{"formula": "monoclinic hafnium dioxide", "sg": "P2_1/c, no. 14", "case": "complex of an O vacancy defect and a Si-for-Hf substitution, charge +2, at a 3-fold site of O and a 4-fold site of O, C1 symmetry, local vibrational mode: the highest of 2", "xc": "RPBE at r2SCAN's lattice", "remark": "its lab check passed, but had no case like this; may lie within the host's longitudinal optical band", "mode frequency (harmonic) [1/cm]": 833}
{"formula": "bare molybdenum(110)", "case": "reaction HfCl4 → HfCl3* + Cl* at a full inhibitor layer of butylphosphonic acid (bound by BuPO3H2 → PC4H10O3* + ½ H2; 5.9 per nm²), 1.54 nm² cell, gas at 10 Pa", "xc": "transition-state theory on r2SCAN+rVV10", "remark": "not checked against measurements; a higher saddle may lie on the way; an inhibitor lifts off the surface, over an unknown barrier; from a constrained structure, not a true saddle; includes a rearrangement of the surface; the inhibitors move aside, over an unknown barrier; the top may be a constrained point on the way into the layer; with estimated vibrations", "Arrhenius parameter Ea for the rate constant from the adsorbed state at 250 °C [eV]": 1.45, "log10 of the prefactor of the reaction from the adsorbed state in s⁻¹ at 250 °C": 12.5, "log10 of the rate constant from the adsorbed state in s⁻¹ at 250 °C": -1.5, "lg(rf / s⁻¹) per site, reverse reaction excluded, T = 250 °C": -11.4}
{"formula": "wet-etch step in which aqueous OH⁻ breaks the Si-O bond of the SiO2 cluster model Si(OSiH3)3-OSiH3", "case": "3 further explicit waters, etchant at 1 mol/L, associative path", "xc": "r2SCAN-D4/SMD//B3LYP-D4", "remark": "this method missed its lab check; the change with temperature is unreliable", "common logarithm of the transition-state theory (TST) rate per bond per second in 1 molar etchant at 80 °C": 3.2}
{"formula": "the transition state of the gas-phase protolysis Al(CH3)3 + HCOOH → Al(HCOO)(CH3)2 + CH4", "case": "singlet path", "xc": "ωB97X-D3(BJ)", "imaginary-mode wavenumber (magnitude) [1/cm]": 886, "q_Hirshfeld (first reactant fragment) [e]": -0.06}
{"formula": "a-InGaZnO (In:Ga:Zn = 4:1:1)", "case": "metal with the most spin at an O vacancy holding one H (charge 0; with one electron trapped on metals)", "xc": "LAK on r2SCAN geometries", "remark": "not checked against measurements; a learned potential made the glass; the isotropic part lacks core polarization; such forms are almost never the stable ones; some sites may ionize in a larger cell; some sites aren't minima in HSE06", "isotropic ¹¹⁵In hyperfine coupling (mean over 4 sites where that is In) [MHz]": 2927, "¹¹⁵In isotropic hyperfine parameter a_iso (lower end of the range over 4 sites where that metal is In) [MHz]": 1493, "maximum isotropic ¹¹⁵In hyperfine coupling constant among 4 sites where that atom is In [MHz]": 4881, "scatter (1σ) of the isotropic ¹¹⁵In hyperfine coupling (over 4 sites where that is In) [MHz]": 1597}
{"formula": "amorphous indium-zinc oxide (1:2 In:Zn)", "case": "Zn atom (bonded to 5 O; 2.75 Å from the defect) at interstitial H (charge +1; as a hydroxyl; nearest metals Zn at 2.4 Å, Zn at 2.6 Å, Zn at 2.6 Å, In at 2.7 Å and Zn at 2.8 Å)", "xc": "DFT (r2SCAN)", "remark": "not checked against measurements; a learned potential made the glass; without the cell's charged background, about 0.2 eV higher per unit of positive charge; with the core hole its sign may differ", "initial-state Zn 1s core-level shift (CLS) from the mean Zn binding energy in the defect-free film [eV]": 0.14, "initial-state chemical shift of the Zn 1s XPS binding energy from the same atom's defect-free value [eV]": 0.27}
{"formula": "gas-phase ligand-exchange TS for InCl3 + SiH2Cl2 → InHCl2 + SiHCl3", "case": "singlet path", "xc": "ωB97X-D3(BJ)", "breaking In–Cl bond length [angstrom]": 2.45, "MBO of the breaking In–Cl bond": 0.54, "breaking Si–H bond length [angstrom]": 1.63, "MBO of the breaking Si–H bond": 0.55, "length of the developing indium–hydrogen bond [angstrom]": 1.86, "BO_Mayer(In–H) of the forming bond": 0.38}
{"formula": "amorphous gallium-zinc oxide (1:2 Ga:Zn)", "case": "Ga atom (neighbours O at 1.82, 1.84, 1.87 and 1.88 Å; nearest metal Zn at 2.85 Å), defect-free, quenched sample 2", "xc": "LAK ΔSCF on r2SCAN geometries", "remark": "not checked against measurements; a learned potential made the glass", "ΔEB(Ga 2p) with respect to the pristine-film Ga average [eV]": -0.36}
{"formula": "adsorbed W(C2H5)F4 on W(110)", "xc": "rev-vdW-DF2", "remark": "some starts fell apart, so it may be short-lived", "Bader charge on the adsorbate (net) [e]": -1.28, "work-function difference between the surface with and without the adsorbate, one adsorbate per 1.14 nm² [eV]": 0.43, "largest harmonic frequency of the adsorbed species [1/cm]": 3025}
{"formula": "gaseous FeH2(CO)4", "case": "name: tetracarbonyldihydridoiron", "xc": "ωB97M-V//ωB97X-D3(BJ)", "remark": "not checked against measurements; a ground state's spin is unsure", "ionization energy (adiabatic, cation rearranged) [eV]": 7.53}
{"formula": "gaseous CrOCl3", "case": "name: trichlorooxochromium", "xc": "B2GP-PLYP-D3(BJ)//ωB97X-D3(BJ)", "remark": "not checked against measurements; the double hybrid and the other functionals disagree; spin-contaminated", "first vertical ionization energy [eV]": 7.36, "AIE [eV]": 7.42}
{"formula": "sapphire (aluminium oxide)", "case": "complex of an Al vacancy defect and a Cl-for-O substitution, charge -1, spin 1/2, about C1 symmetry, nucleus: O with 3 Al at 1.88 to 1.95 Å, with the most spin", "xc": "PBEsol on HSE06 geometries", "isotropic hyperfine parameter a for ¹⁷O [MHz]": -28.2, "uniaxial hyperfine constant b of the oxygen-17 nucleus (A∥ = a + 2b) [MHz]": -82.4, "electric quadrupole interaction constant eQV_zz/h of O-17 [MHz]": -7.24, "net unpaired spin inside the atomic Voronoi polyhedron [electrons]": 0.530}